r²SCAN run on Lu3InC (space group Pm-3m), (100) facet finished: E_ad (intact H2, r2SCAN) = -0.16 eV